First-principles data

1. FeNbV₂O₈ in #8: r2SCAN+U volume 12.2 Å³/atom